Computed values

Formula, Symmetry, Case, Theory, Remark, Result
Si2ON2, Cmc21, P on N's site, r2SCAN with HSE06 band edges, -, "E_ZPL (hole capture, initial charge -2) 5.43 eV; relaxation energy E_rel (hole capture, initial charge -2) 2.76 eV; emission FWHM at 300 K for hole capture in charge state -2 0.94 eV"
subsurface interstitial Si under the Al/Ni-terminated NiAl(110) surface, -, "1.4 Si atoms/nm², most stable site 2.15 to 4.3 Å deep", r2SCAN+rVV10 on rescaled rev-vdW-DF2 geometries, "the same calculation in rev-vdW-DF2 missed its lab check on pure metals; metastable, as a structure with a displaced host atom lies over 1 eV lower", "absorption energy (Si taken from solid Si, negative if exothermic) 4.68 eV; E_rel with respect to Si_ads 4.37 eV"
"4H-polytype SiC, (0001) surface with bilayer steps, remaining dangling bonds terminated by H", -, "reaction H(g) + F* → HF(g) (abstraction by a radical) at a surface C atom at a step's edge, a neighbouring C bears H, 2.62 nm² cell", r2SCAN+rVV10, this method missed its lab check on barriers; a barrierless path may exist, "Ea (relative to the adsorbed state) 0.50 eV; saddle-point energy relative to the separated reactants 0.43 eV; energy barrier of the reverse surface reaction, from adsorbed products 2.49 eV; max(Ej − Ei) over all states i and later states j of the reaction path, including the desorbed state 0.50 eV"
O-vacancy defect in a-In-Ga-Zn-O of metal composition In:Ga:Zn = 3:1:1 (atomic), -, "168-atom sample no. 8, Fermi level at the conduction band minimum, against ½O2", HSE06, a learned potential made the glass; not checked against measurements, "combined formation (lowest) and long-range migration energy, E_f + Eb, in the +2 charge state 2.70 eV"
clean ruthenium (0001) surface, -, "(cyclopentadienyl)tris(dimethylamido)hafnium adsorbed on a full inhibitor layer of ethanol (bound by EtOH → C2H5O* + ½ H2; 5.7 per nm²), 1.57 nm² cell", optB88-vdW//r2SCAN+rVV10, not checked against measurements, energy change on adsorption of the intact molecule (negative if bound) -0.82 eV
H/Si(111) at 1 ML coverage (one H atop each surface Si), -, "band of the rock of CH3 bonded to Si (mixed with the antisymmetric Si-C stretch of CH3 bonded to Si; the 2nd highest in wavenumber of 3 such; 2 modes per cell) at the reacting site after the step Si-H* + SiMe3(NMe2) → Si-SiMe3* + HNMe2, 1.2 nm² cell", PBEsol, not checked against measurements; the product may have lower forms, IR intensity per cell from the dynamic dipole normal to the surface 0.0 km/mol
the reaction Mo(C6H6)2(g) + 4 O3(g) → Mo(s) + C6H6(g) + 6 CO2(g) + 3 H2(g), -, -, ωB97M(2) with measured sublimation enthalpies, the same calculation in ωB97M-V missed its lab check, enthalpy change of the reaction at 298 K -33.59 eV
gas-phase reaction Si(CH3)3(OCH3) + cyclo[NHSiH2NHSiH2] → Si(CH3)3(NHSiH2NHSiH2OCH3), -, second reactant: a molecular model of a silazane ring of two Si; surface modeled: silicon nitride, ωB97X-D3(BJ), -, Hirshfeld charge on the less positive Si at the reaction site in the product 0.42 e; Hirshfeld charge on the more positive Si at the reaction site in the product 0.43 e
bare GaN(10-10), -, "Si atom (in C3H9Si; bonded to 3 C, and to N of the surface) of the adsorbed product of the step SiMe3(NMe2) → SiMe3* + NMe2*, coverage 1.01 per nm²", r2SCAN+rVV10, the product may have lower forms, distance from Si to its nearest bonded C neighbour 1.86 Å; length of the longest silicon–carbon bond 1.91 Å; d(Si–N_surf) 1.80 Å; height above the topmost non-hydrogen atom of the adsorbate-free surface 1.9 Å
tetragonal Ta4N3 (tantalum nitride), I4/mmm, an ordered alloy, r2SCAN, -, length of lattice vector a 4.381 Å; lattice parameter c 8.578 Å
gas-phase dissociative attachment (e + RuCl3(OH) → OH⁻ + RuCl3), -, -, CCSD(T)//ωB97X-D3(BJ), not checked against measurements; some of this molecule's thresholds have a large triples correction, "Eth (thermochemical, 0 K) 0.88 eV"
interstitial H in amorphous In-Zn oxide (In:Zn = 1:2), -, 156-atom sample no. 4, DD-PBE0 + transition-state theory with r2SCAN prefactors, "a learned potential made the glass; the activation energy is too high, to judge by measurements", log10 of the defect diffusion coefficient in cm²/s for charge state +1 at 100 °C -16.7; log10 of the defect diffusion coefficient in cm²/s for charge state +1 at 200 °C -13.5; log10 of the defect diffusion coefficient in cm²/s for charge state +1 at 300 °C -11.4; log10 of the defect diffusion coefficient in cm²/s for charge state +1 at 400 °C -9.9
tetragonal Ca-Ag compound Ca5Ag3, I4/mcm, r2SCAN structure, LAK, -, average carrier speed at the Fermi level 4.67 ×10⁵ m/s
gaseous CoO2, -, name: cobalt dioxide, r2SCAN-D4//ωB97X-D3(BJ), not checked against measurements; a ground state's spin is unsure; lacks the spin-orbit correction, adiabatic ionisation energy to the rearranged cation 9.72 eV
β-Si3N4, -, "Rh_i, charge -1", r2SCAN, -, q_Bader(N) averaged over 2 atoms 3.0 Å from the defect center -2.32 e; q_Bader(Si) averaged over 2 atoms 3.0 Å from the defect center 3.07 e; Bader charge on a single Si atom at 3.1 Å from the defect centre 3.08 e; q_Bader(Si) averaged over 2 atoms 3.9 Å from the defect center 3.08 e; Bader charge on a single N atom at 4.2 Å from the defect centre -2.30 e
amorphous indium gallium zinc oxide with an atomic ratio of In:Ga:Zn = 4:2:3, -, "Zn atom (bonded to 6 O; to 5 O without the defect; 3.64 Å from the defect) at an O vacancy (charge +2; the missing O was bonded to 2 In, 1 Ga and 1 Zn; nearest metals Ga at 2.0 Å, In at 2.1 Å, In at 2.5 Å, Zn at 2.6 Å and Zn at 3.2 Å)", r2SCAN, "not checked against measurements; a learned potential made the glass; without the cell's charged background, about 0.2 eV higher per unit of positive charge; with the core hole its sign may differ", initial-state Zn 1s binding energy relative to the average for zinc in the defect-free film -0.39 eV; change in the atom's initial-state Zn 1s binding energy on introducing the defect -0.12 eV
the gas-phase dissociation Ni(acac)2⁺ → Ni(acac) + acac⁺ (rearranged), -, acac: acetylacetonato, ωB97M-V//ωB97X-D3(BJ), not checked against measurements; a ground state's spin is unsure; spin-contaminated, energy change on dissociation at 0 K 4.17 eV
polar Pca2₁ HfO2 containing Y on 6.25% of cation sites together with compensating O-site vacancies on 1.56% of O sites, -, "stress-free, one quasi-random Hf30Y2O63 cell, lowest unconstrained path found for polarization reversal in 32 formula units", PBEsol, not checked against measurements, energy barrier for polarization reversal 50.5 meV per formula unit
reaction Pt(CH3)3(Cp)* → Pt(CH3)2(Cp)* + CH3* on Si-terminated PtSi(011) (axes b < a < c), -, -, harmonic transition-state theory on rev-vdW-DF2, this method missed its lab check on barriers, "base-10 logarithm of the forward reaction rate constant in s⁻¹ at 200 °C 8.5; base-10 logarithm of the forward reaction rate constant in s⁻¹ at 300 °C 9.2; base-10 logarithm of the forward reaction rate constant in s⁻¹ at 400 °C 9.6; log10 of the reverse rate constant in s⁻¹ at 300 °C, per site at unit coverages -15.6; common logarithm of the reaction probability per molecule striking the surface from the gas at 300 °C -1.9"
amorphous InGaZnO4 (cooled at 270 K/ps), -, "O atom (bonded to 1 In and 3 Zn at 1.95 to 2.12 Å), defect-free, quenched sample 7", LAK on r2SCAN geometries, such values missed their lab check; a learned potential made the glass, nuclear quadrupole coupling constant C_Q of ¹⁷O 3.51 MHz
zinc-blende Si0.5Ge0.5, F-43m, "C_i, an ordered alloy, charge 0", r2SCAN, such values missed their lab check; one k-point can split like atoms by about 0.3 eV; the frozen core may make Si's shifts 10 to 20% too large, "initial-state Si 2p core-level binding-energy shift relative to the perfect crystal, averaged over 2 atoms 1.8 Å from the defect center -0.04 eV; initial-state Si 2p core-level binding-energy shift relative to the perfect crystal, averaged over 2 atoms 3.5 Å from the defect center -0.01 eV; initial-state Si 2p core-level binding-energy shift relative to the perfect crystal, averaged over 2 atoms 3.7 Å from the defect center -0.11 eV"
"silicon-doped Hf0.5Zr0.5O2, monoclinic P21/c polymorph, 6.25% cation-site doping", -, "clamped to the polar phase's (001) plane at 0% biaxial strain, in its own lowest orientation, one quasi-random Hf15Zr15Si2O64 cell", r2SCAN+rVV10, not checked against measurements; the monoclinic phase is strongly distorted, "shortest axis of the pseudocubic unit cell 5.023 Å; intermediate pseudo-cubic cell parameter 5.171 Å; max(apc, bpc, cpc) 5.294 Å"
alpha-Al2O3, R-3c, "interstitial Li, charge +1, no free-carrier scattering, 1e20 defects/cm³, 300 K, relaxation-time approximation", HSE06 (partly with r2SCAN force constants) + T-matrix and Boltzmann transport, the same calculation in r2SCAN missed its lab check on dopants that give free carriers; the defect's scattering is probably a little low, frequency below which phonons carry 50% of the heat 4.6 THz; phonon mean free path ℓ at which the normalised accumulated κ is 50% 58 nm
trigonal Nb2N (niobium nitride), P-31m, "Co_N, the lowest of the inequivalent sites", r2SCAN, not checked against measurements, "heat of solution of cobalt (references: bulk Co, N2) 5.68 eV"
gas-phase reaction Hf(NH2)3(NMe2) → Hf(NH2)2(NMe2) + NH2, -, -, CCSD(T)//PBE0-D3(BJ), not checked against measurements; a structure keeps a stray imaginary mode, bond dissociation enthalpy (BDE) at 298 K 438.4 kJ/mol
TiF2* decomposition to TiF* + F* on the Si termination of C49-TiSi2(021) in the a < c < b cell setting, -, -, harmonic transition-state theory on RPBE//rev-vdW-DF2, -, "log10 of the reverse rate constant in s⁻¹ at 300 °C, per site at unit coverages 9.0"
wurtzite Al0.75Sc0.25N(0001) film sandwiched between Ta-terminated TaC(111) electrodes under short-circuit conditions, -, "8 cation planes thick, ordered alloy with zigzag chains of the rarer cation, rock-salt TaC strained to fit the film, abrupt single-domain model, planes counted from the interface that the polarization points away from", r2SCAN+rVV10, not checked against measurements, mean net Bader charge on the cations of cation layer 1 2.24 e; mean net Bader charge on the cations of cation layer 2 2.26 e; mean net Bader charge on the cations of cation layer 3 2.26 e; mean net Bader charge on the cations of cation layer 4 2.26 e; mean net Bader charge on the cations of cation layer 5 2.26 e; mean net Bader charge on the cations of cation layer 6 2.26 e
wurtzite AlN, P63mc, "C on N's site next to a vacancy of N, charge -1, spin 1/2, about Cs symmetry", r2SCAN on HSE06 geometries, -, net spin magnetization summed over all Al sites 0.72 electrons; net spin magnetization summed over all C sites 0.00 electrons; net spin magnetization summed over all N sites 0.28 electrons
InCp adsorbed on α-cristobalite SiO2(101) with 4.9 single silanols per nm², -, "coverage 0.61 per nm², intact", RPBE-D3//r2SCAN+rVV10, the same calculation in r2SCAN+rVV10 missed its lab check, adsorption energy E_ads (negative = exothermic) -0.55 eV
hexagonal Cu-Sn compound Cu3Sn, P63/mmc, "(10-10) top surface, current along [0001], single crystal with fully diffuse surfaces", r2SCAN + a Boltzmann size-effect model, not checked against measurements; its bulk resistivity comes from a calculation that missed its lab check, resistivity at 295 K for a film thickness of 5 nm 14.6 μΩ·cm; resistivity at 295 K for a film thickness of 10 nm 10.6 μΩ·cm; resistivity at 295 K for a film thickness of 20 nm 8.39 μΩ·cm
polar Pca2₁ HfO2 containing Ca on 6.25% of cation sites together with compensating O-site vacancies on 3.12% of O sites, -, "(111) film at +2% biaxial strain, one quasi-random Hf30Ca2O62 cell", PBEsol, not checked against measurements, unit-cell dimension a 5.274 Å; b lattice parameter 5.064 Å; lattice constant c 5.115 Å
orthorhombic LaNi4Si (lanthanum nickel silicide), Cmmm, "r2SCAN structure, axes c < a < b", LAK + Boltzmann transport with a constant mean free path, the same calculation in r2SCAN missed its lab check, "initial slope dρ_H/dB of the ordinary Hall resistivity for B ∥ a at 295 K (negative if electron-like) -0.754 ×10⁻¹⁰ m³/C; ordinary low-field Hall coefficient RH for B ∥ b at 295 K (negative for electrons) -0.244 ×10⁻¹⁰ m³/C; ordinary Hall coefficient R0 in the low-field limit (T = 295 K, H ∥ c, negative for electrons) -3.23 ×10⁻¹⁰ m³/C; directionally averaged low-field Hall coefficient R0 at T = 295 K -1.41 ×10⁻¹⁰ m³/C"